Relaxed structures from a DFT study of these cases:
- O on C's site with added H near the interface of SiO2 on the polar faces of 4H-SiC
- O on C's site near the interface of SiO2 on the polar faces of 4H-SiC

They can include metastable forms and reference structures, such as a clean host or a free molecule. Learned potentials proposed many of the starting structures, and made any amorphous part.

A periodic cell (C90H9O64Si120, charge +3), relaxed in r2SCAN:
283
Lattice="11.0972 0 0 -0.4268 11.089 0 -0.8096 0.6209 25.9901" pbc="T T T"
C 4.063 4.629 0.478
C 4.931 1.63 0.613
C 3.181 7.62 0.592
C 10.86 0.098 0.722
C 7.974 1.033 0.681
C 1.889 2.378 0.722
C 10.017 3.036 0.745
C 7.035 3.879 0.735
C 0.965 5.28 0.674
C 6.176 6.853 0.662
C 8.292 9.017 0.666
C 5.311 9.808 0.742
C 2.323 10.555 0.716
C 9.205 6.045 0.754
C 0.196 8.28 0.765
Si 2.765 5.863 1.144
Si 3.627 2.898 1.2
Si 7.035 10.316 1.226
Si 1.462 0.654 1.341
Si 6.589 2.168 1.304
Si 5.74 5.129 1.26
Si 7.853 7.334 1.329
Si 4.886 8.081 1.295
Si 1.907 8.82 1.306
Si 9.988 9.499 1.348
Si 4.034 11.039 1.319
Si 0.597 3.563 1.358
Si 8.738 4.303 1.352
Si -0.217 6.604 1.423
Si 9.642 1.351 1.458
C 3.626 2.891 3.127
C 2.755 5.837 3.098
C 7.051 10.298 3.149
C 1.476 0.659 3.224
C 6.611 2.14 3.189
C 0.625 3.601 3.234
C 8.748 4.356 3.221
C 5.739 5.105 3.161
C 7.892 7.307 3.207
C 4.893 8.057 3.178
C 1.909 8.795 3.195
C 10.013 9.511 3.232
C 4.043 11.022 3.2
C 9.619 1.374 3.291
C -0.211 6.563 3.263
Si 6.18 0.417 3.812
Si 3.189 1.172 3.814
Si 8.322 2.629 3.839
Si 5.315 3.384 3.798
Si 2.345 4.122 3.793
Si 7.444 5.586 3.833
Si 4.457 6.334 3.801
Si 1.509 7.072 3.837
Si 6.596 8.568 3.812
Si 3.611 9.289 3.819
Si 0.22 1.887 3.897
Si 10.451 4.836 3.873
Si 9.588 7.806 3.877
Si 0.629 10.023 3.858
Si 8.734 10.746 3.873
C 6.185 0.405 5.697
C 3.192 1.162 5.713
C 8.341 2.634 5.704
C 5.327 3.376 5.694
C 2.349 4.122 5.705
C 7.453 5.588 5.728
C 4.464 6.331 5.709
C 1.502 7.064 5.735
C 6.599 8.558 5.713
C 3.611 9.266 5.699
C 0.216 1.889 5.776
C 10.456 4.844 5.756
C 9.594 7.801 5.757
C 0.633 10.023 5.757
C 8.735 10.749 5.758
Si 6.639 2.141 6.272
Si 3.619 2.888 6.33
Si 5.742 5.097 6.347
Si 4.04 10.981 6.292
Si 1.497 0.66 6.389
Si 9.596 1.39 6.37
Si 0.653 3.618 6.375
Si 8.743 4.353 6.36
Si 2.775 5.832 6.376
Si -0.205 6.57 6.37
Si 7.875 7.319 6.357
Si 4.894 8.054 6.356
Si 1.919 8.787 6.377
Si 10.023 9.527 6.392
Si 7.025 10.273 6.376
C 6.657 2.147 8.111
C 4.027 10.961 8.149
C 3.632 2.875 8.238
C 8.739 4.353 8.247
C 5.733 5.104 8.242
C -0.205 6.58 8.247
C 7.865 7.333 8.234
C 1.492 0.669 8.29
C 9.586 1.391 8.253
C 0.665 3.619 8.262
C 2.774 5.826 8.283
C 4.892 8.061 8.261
C 1.917 8.795 8.277
C 10.016 9.537 8.277
C 7.013 10.286 8.278
Si 4.953 1.602 8.584
Si 6.995 3.839 8.821
Si 9.168 6.111 8.832
Si 7.87 0.931 8.896
Si 1.944 2.391 8.93
Si 10.054 3.103 8.857
Si 4.049 4.58 8.925
Si 1.063 5.342 8.919
Si 6.168 6.828 8.893
Si 3.197 7.556 8.921
Si 0.206 8.302 8.905
Si 8.298 9.05 8.907
Si 5.301 9.794 8.903
Si 2.356 10.527 8.896
Si -0.655 11.267 8.913
H 5.276 1.352 9.936
C 10.057 3.094 10.723
C 6.934 3.808 10.699
C 9.149 6.115 10.682
C 7.815 0.95 10.839
C 1.052 5.346 10.83
C 6.155 6.842 10.795
C 3.194 7.564 10.831
C 0.197 8.311 10.796
C 8.285 9.057 10.804
C 5.28 9.852 10.838
C 2.362 10.573 10.811
C -0.679 11.287 10.809
C 1.955 2.406 10.858
C 4.044 4.563 10.856
Si 8.719 4.346 11.125
Si 1.464 0.686 11.444
Si 5.761 5.104 11.428
Si -0.262 6.568 11.418
Si 7.874 7.308 11.41
Si 1.903 8.808 11.444
Si 10.006 9.552 11.419
Si 9.571 1.44 11.486
Si 0.608 3.632 11.489
Si 2.756 5.841 11.49
Si 4.887 8.079 11.494
Si 7.01 10.291 11.469
O 4.814 1.702 11.6
Si 6.633 2.195 11.608
Si 3.993 10.973 11.634
Si 3.549 2.952 11.691
C 8.724 4.33 12.85
C 1.478 0.686 13.296
C 5.81 5.083 13.306
C -0.293 6.544 13.313
C 7.896 7.275 13.301
C 1.874 8.808 13.314
C 10.012 9.566 13.284
C 0.556 3.636 13.432
C 2.772 5.866 13.392
C 4.911 8.061 13.429
C 7.014 10.286 13.353
C 9.58 1.457 13.456
C 6.635 2.19 13.495
C 4.005 10.961 13.502
C 3.548 2.96 13.597
Si 7.634 5.448 13.836
Si 10.188 4.809 13.875
Si 1.408 7.088 13.929
Si 9.587 7.826 13.882
Si 0.608 10.054 13.925
Si 0.219 1.883 14.03
Si 8.371 2.895 13.962
Si 4.542 6.308 13.968
Si 6.656 8.53 13.999
Si 8.725 10.781 13.969
Si 6.172 0.416 14.053
Si 3.144 1.153 14.057
Si 5.346 3.439 14.068
Si 2.207 4.229 14.133
Si 3.54 9.201 14.106
C 8.735 4.439 15.183
H 1.248 7.168 15.374
O 9.526 7.956 15.507
O 4.773 6.181 15.59
O 6.979 8.567 15.621
O 0.647 10.223 15.565
O 8.724 10.522 15.592
O 6.046 0.4 15.651
O 2.936 1.019 15.671
O 0.421 1.674 15.68
O 5.536 3.668 15.678
O 1.9 4.534 15.72
O 3.296 8.917 15.698
Si 8.474 9.013 16.178
Si 1.497 0.548 16.285
H 8.727 4.494 16.268
Si 5.158 4.954 16.6
Si 6.222 0.74 17.215
H 10.421 1.844 17.165
Si 2.345 5.152 17.168
O 2.395 6.766 17.155
Si 3.058 8.248 17.181
O 7.452 1.779 17.321
O 3.83 4.579 17.431
O 6.23 5.339 17.73
O 8.728 8.965 17.741
O 4.885 1.458 17.79
O 4.533 8.171 17.816
O 1.609 0.434 17.876
O 6.08 10.399 17.927
O 10.012 1.561 17.992
O 2.085 9.139 18.108
Si 8.591 2.175 18.403
O 1.459 4.575 18.385
O 8.69 3.798 18.517
O 8.93 6.495 18.721
Si 5.557 9.059 18.687
Si 8.367 7.993 18.983
Si 1.451 10.344 18.988
O 6.756 8.063 19.101
Si 4.548 2.22 19.187
O 2.981 2.595 19.298
Si 5.867 5.057 19.332
O 5.473 3.496 19.445
Si 8.69 5.089 19.502
Si 1.867 3.682 19.692
O 0.027 10.019 19.657
O 8.13 1.471 19.787
H 4.814 5.937 19.829
O 4.795 9.546 20.01
O 0.522 2.969 20.249
O 7.229 5.234 20.188
O 2.463 10.693 20.222
O 4.953 1.165 20.335
O 9.02 8.598 20.318
O 9.81 4.876 20.64
Si 4.022 10.769 20.701
Si 10.064 9.714 20.831
O 2.428 4.636 20.909
Si 8.649 1.186 21.282
Si -0.533 3.608 21.31
O 9.24 11.013 21.33
O 9.484 2.502 21.75
O 1.056 6.718 21.738
O -0.236 9.062 22.088
O 7.339 0.933 22.224
Si 1.632 5.261 22.174
O 4.494 10.659 22.252
O 0.379 4.251 22.521
Si 0.196 7.663 22.726
Si 5.614 11.514 23.058
O 9.962 6.813 23.168
O 2.507 5.537 23.518
O 5.236 1.562 23.851
O 1.133 7.925 24.037
O 8.823 4.463 24.078
O 4.098 3.701 24.193
O 3.95 8.174 24.24
O 2.611 1.589 24.337
O 9.78 2.025 24.294
O 5.092 5.976 24.289
O 6.71 8.218 24.254
O 2.414 10.115 24.309
O 8.719 10.359 24.302
O 6.157 10.632 24.3
O 0.008 11.215 24.296
Si 9.59 5.875 24.404
Si 3.678 5.179 24.566
Si 4.066 2.205 24.711
Si 2.451 8.556 24.717
Si 5.335 7.503 24.771
Si 7.326 9.658 24.79
Si 9.643 11.609 24.837
Si 1.507 11.312 24.853
Si 8.806 3.112 25
O 7.455 2.125 25.294
O -0.107 5.707 25.27
O 8.581 6.773 25.338
H 0.994 3.014 25.617
H 6.257 4.491 25.63
H 4.47 10.436 25.639
H -0.64 8.846 25.66

A periodic cell (C90H9O64Si120, charge +3), relaxed in r2SCAN:
283
Lattice="11.0972 0 0 -0.4268 11.089 0 -0.8096 0.6209 25.9901" pbc="T T T"
C 4.068 4.63 0.485
C 4.934 1.63 0.625
C 3.178 7.621 0.606
C 10.854 0.103 0.741
C 7.966 1.032 0.712
C 1.889 2.376 0.735
C 0.975 5.295 0.703
C 6.165 6.86 0.677
C 8.285 9.019 0.683
C 2.322 10.554 0.733
C 10.016 3.042 0.765
C 7.039 3.883 0.754
C 9.188 6.06 0.795
C 0.188 8.283 0.785
C 5.309 9.811 0.761
Si 2.759 5.85 1.127
Si 3.63 2.894 1.19
Si 7.041 10.313 1.231
Si 1.46 0.653 1.341
Si 6.6 2.167 1.306
Si 0.606 3.572 1.346
Si 5.745 5.128 1.252
Si 7.86 7.316 1.32
Si 4.884 8.079 1.295
Si 1.902 8.814 1.306
Si 9.988 9.493 1.347
Si 4.037 11.036 1.322
Si 8.745 4.309 1.356
Si -0.221 6.579 1.406
Si 9.64 1.355 1.464
C 3.623 2.893 3.139
C 2.754 5.842 3.104
C 1.47 0.662 3.237
C 6.604 2.144 3.211
C 0.621 3.602 3.242
C 8.744 4.351 3.243
C 5.739 5.11 3.171
C 7.883 7.316 3.217
C 4.886 8.069 3.196
C 1.909 8.803 3.212
C 10.006 9.516 3.245
C 7.042 10.304 3.171
C 4.041 11.028 3.218
C 9.608 1.381 3.313
C -0.218 6.566 3.273
Si 6.18 0.419 3.813
Si 3.184 1.167 3.799
Si 8.31 2.628 3.849
Si 5.319 3.384 3.78
Si 2.339 4.124 3.765
Si 7.453 5.593 3.812
Si 4.455 6.34 3.776
Si 1.497 7.073 3.811
Si 6.599 8.566 3.805
Si 3.611 9.298 3.823
Si 0.215 1.89 3.89
Si 10.452 4.839 3.863
Si 9.588 7.801 3.862
Si 0.622 10.021 3.851
Si 8.732 10.744 3.871
C 6.177 0.411 5.731
C 3.183 1.157 5.727
C 5.324 3.38 5.706
C 2.339 4.129 5.704
C 7.466 5.597 5.722
C 4.462 6.343 5.705
C 1.488 7.082 5.727
C 6.596 8.562 5.726
C 3.61 9.291 5.744
C 0.206 1.893 5.786
C 8.314 2.631 5.752
C 10.452 4.845 5.763
C 9.592 7.805 5.762
C 0.626 10.027 5.767
C 8.73 10.751 5.77
Si 6.609 2.136 6.294
Si 3.605 2.883 6.251
Si 5.763 5.12 6.274
Si 2.753 5.862 6.302
Si 7.876 7.33 6.345
Si 4.896 8.067 6.349
Si 4.041 11.009 6.311
Si 1.478 0.662 6.382
Si 9.587 1.386 6.37
Si 0.639 3.621 6.363
Si 8.741 4.359 6.354
Si -0.216 6.576 6.357
Si 1.907 8.799 6.373
Si 10.015 9.527 6.384
Si 7.026 10.27 6.373
C 6.606 2.132 8.238
C 3.613 2.889 8.232
C 5.77 5.126 8.205
C 2.749 5.862 8.248
C -0.203 6.577 8.249
C 7.87 7.331 8.237
C 1.487 0.672 8.297
C 9.579 1.388 8.261
C 0.657 3.621 8.266
C 8.736 4.352 8.253
C 4.891 8.069 8.268
C 1.915 8.797 8.285
C 10.018 9.534 8.284
C 7.018 10.278 8.287
C 4.033 11.012 8.279
Si 4.061 4.658 8.507
Si 4.902 1.647 8.568
Si 7.01 3.859 8.834
Si 9.169 6.113 8.832
Si 7.887 0.901 8.915
Si 1.905 2.39 8.931
Si 10.045 3.098 8.857
Si 1.046 5.338 8.916
Si 6.178 6.854 8.891
Si 3.198 7.578 8.924
Si 0.2 8.298 8.906
Si 8.306 9.043 8.907
Si 5.326 9.782 8.923
Si 2.321 10.52 8.919
Si -0.665 11.26 8.914
H 3.826 4.095 10.09
C 10.065 3.081 10.727
C 6.955 3.819 10.696
C 9.159 6.108 10.686
C 7.838 0.924 10.84
C 1.058 5.331 10.834
C 6.159 6.82 10.795
C 3.195 7.542 10.839
C 0.196 8.293 10.803
C 8.289 9.041 10.808
C 5.299 9.81 10.839
C 2.346 10.537 10.818
C -0.675 11.27 10.814
C 1.962 2.387 10.862
O 4.857 1.654 11.147
Si 8.746 4.344 11.128
C 4.04 4.537 11.08
Si -0.26 6.557 11.425
Si 7.885 7.293 11.415
Si 10.009 9.533 11.424
Si 1.46 0.656 11.452
Si 9.589 1.423 11.492
Si 6.672 2.183 11.549
Si 0.61 3.617 11.495
Si 5.808 5.094 11.456
Si 2.724 5.85 11.54
Si 4.895 8.047 11.501
Si 1.893 8.78 11.454
Si 7.024 10.267 11.477
Si 3.997 10.914 11.575
Si 3.54 2.86 11.737
C 8.728 4.322 12.852
C 1.477 0.661 13.301
C 5.817 5.069 13.319
C -0.291 6.524 13.322
C 7.896 7.258 13.306
C 1.872 8.786 13.322
C 10.009 9.546 13.286
C 6.611 2.165 13.427
C 0.564 3.612 13.437
C 2.772 5.852 13.427
C 4.916 8.043 13.432
C 7.017 10.268 13.354
C 4.017 10.965 13.44
C 9.581 1.44 13.461
C 3.577 2.881 13.599
Si 7.642 5.432 13.846
Si 8.37 2.873 13.938
Si 10.192 4.786 13.882
Si 9.588 7.807 13.886
Si 0.602 10.028 13.931
Si 6.175 0.401 14.023
Si 0.225 1.858 14.04
Si 4.554 6.294 13.986
Si 1.401 7.071 13.958
Si 6.663 8.512 14.005
Si 8.728 10.76 13.974
Si 3.146 1.097 14.062
Si 5.362 3.412 14.058
Si 2.214 4.197 14.135
Si 3.546 9.182 14.089
C 8.725 4.404 15.184
H 1.222 7.162 15.4
O 9.527 7.937 15.508
O 6.034 0.429 15.618
O 4.805 6.159 15.598
O 6.984 8.551 15.624
O 0.63 10.194 15.568
O 8.725 10.504 15.594
O 2.95 0.942 15.669
O 0.447 1.656 15.683
O 5.546 3.636 15.664
O 1.934 4.481 15.721
O 3.311 8.915 15.683
Si 8.48 8.996 16.188
Si 1.5 0.51 16.297
H 8.71 4.443 16.27
Si 5.184 4.923 16.603
O 2.424 6.741 17.12
Si 6.226 0.732 17.198
H 10.453 1.871 17.204
Si 2.37 5.127 17.171
Si 3.071 8.232 17.171
O 7.463 1.761 17.31
O 3.853 4.551 17.427
O 6.259 5.302 17.726
O 8.748 8.947 17.744
O 4.892 1.445 17.782
O 4.545 8.156 17.802
O 6.084 10.376 17.878
O 1.188 11.491 17.884
O 10.015 1.529 17.991
O 2.087 9.111 18.093
Si 8.596 2.15 18.409
O 1.476 4.564 18.381
O 8.703 3.774 18.511
O 8.941 6.471 18.712
Si 5.572 9.047 18.67
Si 8.381 7.969 18.986
Si 1.458 10.307 18.999
O 6.769 8.045 19.076
Si 4.554 2.201 19.188
O 2.991 2.586 19.289
Si 5.888 5.03 19.334
O 5.489 3.472 19.44
Si 8.71 5.065 19.502
Si 1.878 3.671 19.7
O 0.036 9.982 19.662
O 8.127 1.442 19.784
H 4.832 5.917 19.812
O 4.821 9.541 19.99
O 0.533 2.951 20.238
O 7.248 5.211 20.187
O 2.48 10.654 20.22
O 4.954 1.144 20.33
O 9.028 8.569 20.321
O 9.831 4.853 20.633
Si 4.039 10.745 20.707
Si 10.071 9.685 20.845
O 2.436 4.631 20.906
Si 8.652 1.162 21.285
Si -0.518 3.585 21.315
O 9.242 10.988 21.317
O 9.494 2.478 21.734
O 1.052 6.699 21.749
O -0.232 9.038 22.098
O 7.341 0.916 22.22
Si 1.64 5.247 22.184
O 4.516 10.633 22.25
O 0.399 4.219 22.517
Si 0.194 7.638 22.75
Si 5.62 11.505 23.072
O 9.963 6.795 23.189
O 2.523 5.524 23.515
O 5.222 1.559 23.831
O 8.821 4.46 24.088
O 1.137 7.909 24.051
O 4.111 3.699 24.206
O 9.776 2.031 24.304
O 5.094 5.981 24.3
O 3.943 8.174 24.251
O 6.692 8.237 24.257
O 2.4 10.113 24.316
O 8.715 10.367 24.315
O 6.16 10.648 24.324
O 0.002 11.225 24.314
O 2.614 1.587 24.35
Si 9.589 5.873 24.447
Si 3.686 5.176 24.58
Si 4.071 2.202 24.721
Si 2.447 8.555 24.735
Si 5.332 7.509 24.787
Si 7.325 9.66 24.811
Si 1.503 11.313 24.87
Si 9.636 11.619 24.856
Si 8.8 3.117 25.017
O 7.452 2.13 25.31
O -0.097 5.645 25.272
O 8.56 6.769 25.343
H 0.995 3.008 25.629
H 6.263 4.496 25.648
H -0.643 8.855 25.679
H 4.467 10.441 25.658

A periodic cell (C90H9O64Si120, charge +2, net moment 1 μB), relaxed in r2SCAN:
283
Lattice="11.0972 0 0 -0.4268 11.089 0 -0.8096 0.6209 25.9901" pbc="T T T"
C 4.073 4.612 0.503
C 4.944 1.614 0.637
C 3.189 7.603 0.613
C 10.87 0.088 0.744
C 7.981 1.019 0.71
C 1.902 2.362 0.747
C 0.977 5.268 0.698
C 6.182 6.837 0.686
C 8.298 9.005 0.682
C 2.335 10.54 0.742
C 10.029 3.023 0.767
C 7.045 3.864 0.76
C 9.211 6.031 0.778
C 0.206 8.267 0.786
C 5.321 9.793 0.765
Si 3.64 2.879 1.228
Si 2.774 5.843 1.167
Si 6.604 2.151 1.331
Si 5.751 5.11 1.286
Si 7.866 7.316 1.343
Si 4.895 8.066 1.319
Si 1.918 8.804 1.331
Si 7.047 10.301 1.25
Si 4.047 11.023 1.346
Si 1.475 0.639 1.365
Si 0.613 3.549 1.377
Si 8.75 4.286 1.374
Si -0.205 6.586 1.437
Si 9.999 9.484 1.363
Si 9.65 1.338 1.478
C 2.764 5.818 3.12
C 1.488 0.646 3.248
C 6.616 2.126 3.219
C 3.637 2.874 3.156
C 8.755 4.336 3.245
C 5.746 5.087 3.186
C 7.899 7.293 3.22
C 4.897 8.045 3.203
C 1.923 8.782 3.221
C 10.022 9.498 3.245
C 7.056 10.286 3.172
C 4.053 11.01 3.228
C 9.624 1.363 3.313
C 0.638 3.588 3.254
C -0.203 6.549 3.278
Si 6.19 0.404 3.842
Si 3.203 1.156 3.846
Si 5.325 3.362 3.832
Si 2.361 4.1 3.821
Si 7.453 5.57 3.847
Si 4.465 6.318 3.817
Si 6.607 8.55 3.825
Si 0.23 1.872 3.91
Si 8.322 2.61 3.869
Si 10.462 4.821 3.884
Si 1.519 7.054 3.851
Si 9.598 7.788 3.885
Si 3.625 9.282 3.851
Si 0.639 10.007 3.873
Si 8.745 10.73 3.885
C 6.193 0.391 5.733
C 8.329 2.612 5.746
C 5.333 3.354 5.736
C 2.368 4.095 5.744
C 7.456 5.572 5.739
C 4.468 6.317 5.722
C 1.512 7.048 5.747
C 6.607 8.541 5.723
C 3.625 9.272 5.744
C 3.206 1.146 5.753
C 0.224 1.877 5.785
C 10.464 4.829 5.763
C 9.602 7.786 5.764
C 0.641 10.009 5.77
C 8.745 10.733 5.766
Si 6.625 2.115 6.337
Si 1.501 0.65 6.401
Si 9.606 1.374 6.374
Si 3.639 2.858 6.392
Si 0.658 3.606 6.384
Si 8.748 4.341 6.363
Si 5.742 5.086 6.358
Si 2.781 5.816 6.39
Si -0.199 6.557 6.373
Si 7.88 7.303 6.359
Si 4.902 8.038 6.364
Si 1.926 8.775 6.387
Si 10.03 9.511 6.395
Si 7.037 10.252 6.382
Si 4.059 10.99 6.358
C 9.608 1.375 8.246
C 6.639 2.107 8.213
C 8.746 4.343 8.241
C 5.729 5.086 8.248
C -0.199 6.568 8.248
C 7.871 7.312 8.233
C 1.499 0.66 8.295
C 3.658 2.83 8.338
C 0.664 3.613 8.263
C 2.776 5.811 8.295
C 4.901 8.035 8.261
C 1.926 8.781 8.28
C 10.027 9.519 8.279
C 7.035 10.256 8.277
C 4.061 10.978 8.256
Si 4.979 1.579 8.816
Si 7.007 3.842 8.815
Si 9.174 6.101 8.828
Si 7.921 0.887 8.897
Si 10.052 3.093 8.852
Si 1.059 5.333 8.924
Si 6.175 6.805 8.893
Si 3.202 7.543 8.924
Si 0.212 8.289 8.905
Si 8.314 9.022 8.904
Si 5.335 9.745 8.912
Si 2.35 10.513 8.899
Si -0.642 11.248 8.911
Si 1.92 2.389 8.954
Si 4.043 4.57 8.952
O 5.338 1.311 10.514
C 10.014 3.094 10.712
C 6.946 3.809 10.667
C 9.154 6.11 10.675
C 7.942 0.887 10.815
C 1.034 5.349 10.835
C 6.16 6.795 10.79
C 3.194 7.562 10.831
C 0.204 8.303 10.795
C 8.304 9.023 10.798
C 5.327 9.745 10.824
C 2.366 10.57 10.788
C -0.648 11.261 10.802
C 1.816 2.441 10.857
C 4.012 4.568 10.875
Si 8.706 4.349 11.103
Si 1.469 0.689 11.431
Si 6.704 2.122 11.396
Si 5.749 5.065 11.417
Si -0.269 6.569 11.417
Si 7.874 7.283 11.403
Si 1.906 8.812 11.43
Si 10.016 9.537 11.41
Si 9.618 1.412 11.467
Si 0.531 3.648 11.484
Si 2.733 5.855 11.497
Si 4.906 8.03 11.481
Si 7.041 10.253 11.45
Si 4.053 10.941 11.471
Si 3.339 3.034 11.748
H 4.02 1.744 11.792
C 8.697 4.35 12.825
C 1.464 0.696 13.282
C 6.536 2.169 13.307
C 5.782 5.085 13.283
C -0.311 6.546 13.318
C 7.879 7.272 13.297
C 1.866 8.825 13.296
C 10.002 9.565 13.275
C 7.01 10.281 13.333
C 9.563 1.457 13.44
C 0.512 3.65 13.437
C 2.741 5.887 13.402
C 4.904 8.061 13.416
C 4.019 11.017 13.377
C 3.468 3.018 13.661
Si 7.597 5.444 13.816
Si 8.317 2.885 13.869
Si 10.147 4.805 13.873
Si 4.523 6.31 13.95
Si 1.389 7.112 13.927
Si 9.571 7.825 13.871
Si 0.598 10.062 13.907
Si 8.715 10.781 13.948
Si 6.159 0.431 13.964
Si 3.136 1.171 14.009
Si 0.203 1.892 14.021
Si 5.3 3.436 13.996
Si 6.647 8.53 13.986
Si 3.544 9.226 14.04
Si 2.146 4.265 14.164
C 8.66 4.403 15.153
H 1.227 7.226 15.371
O 9.513 7.958 15.498
O 6.05 0.491 15.572
O 2.957 0.958 15.626
O 5.556 3.631 15.612
O 4.778 6.163 15.566
O 6.971 8.579 15.613
O 0.627 10.217 15.55
O 8.716 10.532 15.576
O 0.44 1.679 15.669
O 1.792 4.596 15.738
O 3.32 8.971 15.651
H 8.629 4.426 16.239
Si 8.469 9.024 16.16
Si 1.51 0.538 16.255
Si 5.157 4.909 16.54
H 10.415 1.822 17.136
O 2.443 6.793 17.125
Si 3.083 8.284 17.128
Si 6.215 0.777 17.15
Si 2.344 5.183 17.157
O 7.444 1.809 17.313
O 3.813 4.535 17.35
O 6.222 5.303 17.678
O 8.746 8.98 17.722
O 4.877 1.474 17.755
O 4.554 8.206 17.77
O 6.082 10.427 17.846
O 1.617 0.438 17.852
O 10.008 1.558 17.971
O 2.103 9.154 18.072
Si 8.592 2.176 18.394
O 1.492 4.648 18.418
O 8.7 3.799 18.523
Si 5.578 9.095 18.633
O 8.933 6.5 18.709
Si 8.379 8.006 18.959
Si 1.465 10.348 18.962
O 6.768 8.091 19.059
Si 4.536 2.231 19.155
O 2.969 2.608 19.278
Si 5.855 5.064 19.28
O 5.454 3.51 19.423
Si 8.682 5.098 19.495
Si 1.876 3.709 19.697
O 0.05 10.015 19.651
O 8.142 1.464 19.779
H 4.799 5.956 19.75
O 4.832 9.586 19.963
O 7.207 5.254 20.15
O 0.515 3.008 20.228
O 2.482 10.693 20.195
O 4.952 1.185 20.308
O 9.032 8.602 20.298
O 9.781 4.887 20.656
Si 4.041 10.784 20.674
Si 10.082 9.708 20.823
O 2.449 4.621 20.94
Si 8.66 1.18 21.276
Si -0.54 3.621 21.308
O 9.256 11.009 21.319
O 9.494 2.497 21.741
O 1.069 6.705 21.757
O -0.23 9.042 22.08
O 7.35 0.928 22.218
Si 1.643 5.248 22.199
O 4.51 10.667 22.225
O 0.378 4.246 22.522
Si 0.204 7.652 22.741
Si 5.625 11.506 23.059
O 9.973 6.802 23.189
O 2.51 5.514 23.547
O 5.24 1.546 23.857
O 1.142 7.923 24.047
O 8.839 4.447 24.094
O 4.11 3.685 24.214
O 9.79 2.013 24.307
O 5.093 5.963 24.309
O 3.957 8.161 24.259
O 6.711 8.206 24.276
O 2.424 10.104 24.331
O 8.725 10.352 24.319
O 6.166 10.614 24.29
O 0.018 11.203 24.32
O 2.624 1.574 24.36
Si 9.603 5.861 24.43
Si 3.685 5.16 24.598
Si 4.08 2.189 24.736
Si 2.459 8.545 24.743
Si 5.34 7.488 24.799
Si 7.332 9.647 24.809
Si 1.517 11.299 24.883
Si 9.652 11.6 24.861
Si 8.817 3.098 25.023
O 7.466 2.113 25.314
O -0.091 5.687 25.285
O 8.586 6.753 25.355
H 1.011 2.997 25.642
H 6.266 4.474 25.655
H -0.622 8.836 25.681
H 4.478 10.424 25.663
